crystal & system & functional & remark & result \\
\hline
MeSO3H adsorbed on amorphous SiO2 with 4.1 Si-CH3 per nm² & intact molecule, surface coverage 0.69 nm^-2 & r²SCAN+rVV10 & not checked against measurements; one small patch, and a learned potential made the glass & binding energy to the surface (negative if bound) -0.77 eV \\
CoCp(CO)2 adsorbed on hydroxylated monoclinic HfO2(-111), with 2.3 terminal OH and 2.3 bridging OH per nm² & intact molecule, surface coverage 0.76 nm^-2 & r²SCAN+rVV10 & not checked against measurements; a bond of the surface opens & binding energy to the surface (negative if bound) -1.10 eV \\
TiCl4 adsorbed on α-Al2O3(0001) fluorinated to 5.1 terminal (μ1) F and 5.1 bridging F per nm² & intact molecule, surface coverage 0.73 nm^-2 & r²SCAN+rVV10 & not checked against measurements & binding energy to the surface (negative if bound) -0.87 eV \\
Ru(C6H6)(chd) adsorbed on Ru(10-11) & chd: 1,3-cyclohexadiene & rev-vdW-DF2 & this method missed its lab check & ΔE_ads (negative for stable adsorption) -1.96 eV; energy of formation from Ru(s), CH4(g) and H2(g) 11.80 eV \\
H2O2 adsorbed on Si(111), with one CH3 on each top Si atom & coverage 0.87 per nm², intact & ωB97M-V//r²SCAN+rVV10 & not checked against measurements; at best metastable, as a reacted form is lower in r2SCAN+rVV10 & binding energy to the surface (negative if bound) -0.19 eV \\
MoO2F on C-precovered Mo(110) (7.1 C/nm²) & 1.12 nm² surface supercell & optB88-vdW//rev-vdW-DF2 & the same calculation in rev-vdW-DF2 missed its lab check on clean surfaces; the surface itself rearranges; the layer has a lower arrangement that the search missed; the search may have missed a lower arrangement of the layer; may include a further rebuilding of the surface & ΔE_ads (negative for stable adsorption) -5.84 eV; shift in adsorption energy vs. the clean surface (positive if weaker) -0.56 eV \\